Simulation summary

Compound; Symmetry; Case; Method; Remark; Result; measured
BeCd3Se2Te2; Pmm2, orthorhombic; in the unit cell of BeHg3Se2Te2; hybrid DFT (HSE06); -; "energy at which optical absorption first reaches 10 per micrometre 2.810 eV; reflectance (589 nm) 22.94 %; refractive index at 589 nm 2.829; imaginary part of the refractive index at 589 nm 0.154; refractive index at 193 nm 1.880; imaginary part of the refractive index at 193 nm 2.139"; -
In2Te3; I41md; -; M06-SX; -; "energy at which optical absorption first reaches 10 per micrometre 2.792 eV; reflectance (589 nm) 25.92 %; refractive index at 589 nm 3.074; imaginary part of the refractive index at 589 nm 0.038; refractive index at 193 nm 1.620; imaginary part of the refractive index at 193 nm 2.099"; -
α-SnSe; Pnma; +3.6% shear strain between [100] and [010]; hybrid DFT (HSE06); -; "energy at which optical absorption first reaches 10 per micrometre 1.767 eV; reflectance (589 nm) 46.25 %; refractive index at 589 nm 4.975; imaginary part of the refractive index at 589 nm 1.152; refractive index at 193 nm 1.226; imaginary part of the refractive index at 193 nm 2.467"; unstrained SnSe (Pnma): refractive index 3.8 (at 589 nm)
delafossite AgAlO2; R-3m, rhombohedral; -; DFT-PBEsol; -; "energy at which optical absorption first reaches 10 per micrometre 2.874 eV; reflectance (589 nm) 21.64 %; refractive index at 589 nm 2.740; imaginary part of the refractive index at 589 nm 0.000; refractive index at 193 nm 0.932; imaginary part of the refractive index at 193 nm 0.853"; -
Lu4Si3GeO14; R-3m, rhombohedral; -; hybrid DFT (HSE06); -; "energy at which optical absorption first reaches 10 per micrometre 7.582 eV; reflectance (589 nm) 9.396 %; refractive index at 589 nm 1.884; imaginary part of the refractive index at 589 nm 0.000; refractive index at 193 nm 2.153; imaginary part of the refractive index at 193 nm 0.000"; -
K2MgCl2I2; I4/mmm, tetragonal; P = 2 GPa; hybrid DFT (HSE06); -; "energy at which optical absorption first reaches 10 per micrometre 6.187 eV; reflectance (589 nm) 8.332 %; refractive index at 589 nm 1.812; imaginary part of the refractive index at 589 nm 0.000; refractive index at 193 nm 2.397; imaginary part of the refractive index at 193 nm 0.192"; -
Y2Al3InN6; P1, triclinic; -; DFT (r2SCAN); -; "energy at which optical absorption first reaches 10 per micrometre 3.720 eV; reflectance (589 nm) 18.41 %; refractive index at 589 nm 2.503; imaginary part of the refractive index at 589 nm 0.000; refractive index at 193 nm 2.242; imaginary part of the refractive index at 193 nm 1.620"; -
Cs2Cu2SnTe4; C222, orthorhombic; -; hybrid DFT (HSE06); -; "energy at which optical absorption first reaches 10 per micrometre 2.553 eV; reflectance (589 nm) 21.28 %; refractive index at 589 nm 2.666; imaginary part of the refractive index at 589 nm 0.329; refractive index at 193 nm 1.813; imaginary part of the refractive index at 193 nm 1.863"; -
C2H3CuClN; P2_1/m, monoclinic; -; rev-vdW-DF2; -; "energy at which optical absorption first reaches 10 per micrometre 3.478 eV; reflectance (589 nm) 11.55 %; refractive index at 589 nm 2.030; imaginary part of the refractive index at 589 nm 0.000; refractive index at 193 nm 2.137; imaginary part of the refractive index at 193 nm 0.444"; -
BaAl2TiO6; R-3, rhombohedral; -; DD-r²SCANH; -; "energy at which optical absorption first reaches 10 per micrometre 6.533 eV; reflectance (589 nm) 7.508 %; refractive index at 589 nm 1.755; imaginary part of the refractive index at 589 nm 0.000; refractive index at 193 nm 2.315; imaginary part of the refractive index at 193 nm 0.051"; -
InBiSb2S3Te3; Pm, monoclinic; -; DFT (r2SCAN); doubtful; energy at which optical absorption first reaches 10 per micrometre 1.271 eV; -
Ca5B3O9F; Cm, monoclinic; -; hybrid DFT (HSE06); -; "energy at which optical absorption first reaches 10 per micrometre 7.901 eV; reflectance (589 nm) 5.890 %; refractive index at 589 nm 1.641; imaginary part of the refractive index at 589 nm 0.000; refractive index at 193 nm 1.852; imaginary part of the refractive index at 193 nm 0.001"; -
ZrSe3; P2_1/m, monoclinic; under biaxial strain of +3% in the (001) plane; rev-vdW-DF2; -; "energy at which optical absorption first reaches 10 per micrometre 1.474 eV; reflectance (589 nm) 35.64 %; refractive index at 589 nm 3.749; imaginary part of the refractive index at 589 nm 0.865; refractive index at 193 nm 1.077; imaginary part of the refractive index at 193 nm 1.853"; -
GeSe2; P4_12_12, tetragonal; +4.5% [100]/[001] shear strain; DFT (LDA); -; "energy at which optical absorption first reaches 10 per micrometre 1.536 eV; reflectance (589 nm) 41.53 %; refractive index at 589 nm 3.717; imaginary part of the refractive index at 589 nm 1.783; refractive index at 193 nm 1.772; imaginary part of the refractive index at 193 nm 2.087"; unstrained GeSe2 (phase not stated): refractive index 2.83 (at 589 nm, middle principal value)
MgSnSSe; P6_3mc, hexagonal; -; hybrid DFT (HSE06); -; "energy at which optical absorption first reaches 10 per micrometre 2.848 eV; reflectance (589 nm) 24.48 %; refractive index at 589 nm 2.959; imaginary part of the refractive index at 589 nm 0.000; refractive index at 193 nm 1.629; imaginary part of the refractive index at 193 nm 1.582"; -
Mg5HgS4Se2; P3m1, trigonal; under biaxial strain of -3% in the (11-20) plane; hybrid DFT (HSE06); -; "energy at which optical absorption first reaches 10 per micrometre 4.327 eV; reflectance (589 nm) 14.72 %; refractive index at 589 nm 2.245; imaginary part of the refractive index at 589 nm 0.004; refractive index at 193 nm 2.826; imaginary part of the refractive index at 193 nm 0.874"; -
Sc2AlNbO7; Cm, monoclinic; -; hybrid DFT (HSE06); -; "energy at which optical absorption first reaches 10 per micrometre 6.034 eV; reflectance (589 nm) 9.892 %; refractive index at 589 nm 1.918; imaginary part of the refractive index at 589 nm 0.000; refractive index at 193 nm 2.591; imaginary part of the refractive index at 193 nm 0.572"; -
HfZrSi2C4; P3m1, trigonal; under biaxial strain of +3% in the (0001) plane; ωB97X; -; "energy at which optical absorption first reaches 10 per micrometre 6.207 eV; reflectance (589 nm) 18.36 %; refractive index at 589 nm 2.499; imaginary part of the refractive index at 589 nm 0.000; refractive index at 193 nm 4.080; imaginary part of the refractive index at 193 nm 1.087"; -
PbSnO3; P4/mbm; -; DFT (r2SCAN); -; "energy at which optical absorption first reaches 10 per micrometre 3.771 eV; reflectance (589 nm) 17.92 %; refractive index at 589 nm 2.468; imaginary part of the refractive index at 589 nm 0.000; refractive index at 193 nm 2.411; imaginary part of the refractive index at 193 nm 1.279"; -
AgAuBr4; C2/m, monoclinic; -; SOGGA11; -; "energy at which optical absorption first reaches 10 per micrometre 0.595 eV; reflectance (589 nm) 24.93 %; refractive index at 589 nm 2.075; imaginary part of the refractive index at 589 nm 1.266; refractive index at 193 nm 2.351; imaginary part of the refractive index at 193 nm 0.573"; -
Ba2ScBiPb2O9; Cmmm; -; hybrid DFT (HSE06); -; "energy at which optical absorption first reaches 10 per micrometre 3.224 eV; reflectance (589 nm) 18.55 %; refractive index at 589 nm 2.513; imaginary part of the refractive index at 589 nm 0.001; refractive index at 193 nm 1.901; imaginary part of the refractive index at 193 nm 1.228"; -
BTe; Fmm2, orthorhombic; -; HSEsol; -; "energy at which optical absorption first reaches 10 per micrometre 3.495 eV; reflectance (589 nm) 25.55 %; refractive index at 589 nm 3.044; imaginary part of the refractive index at 589 nm 0.000; refractive index at 193 nm 2.298; imaginary part of the refractive index at 193 nm 2.573"; -
CaZrPb2O6; F-43m, cubic; in the unit cell of CaTiPb2O6; DFT (r2SCAN); -; "energy at which optical absorption first reaches 10 per micrometre 4.425 eV; reflectance (589 nm) 16.05 %; refractive index at 589 nm 2.337; imaginary part of the refractive index at 589 nm 0.000; refractive index at 193 nm 2.091; imaginary part of the refractive index at 193 nm 1.444"; -
ordered RbTe0.75Se0.25; Pm, monoclinic; in the unit cell of Cs4Te3Se; DFT (r2SCAN); -; "energy at which optical absorption first reaches 10 per micrometre 1.812 eV; reflectance (589 nm) 18.97 %; refractive index at 589 nm 2.120; imaginary part of the refractive index at 589 nm 0.855; refractive index at 193 nm 1.376; imaginary part of the refractive index at 193 nm 1.373"; -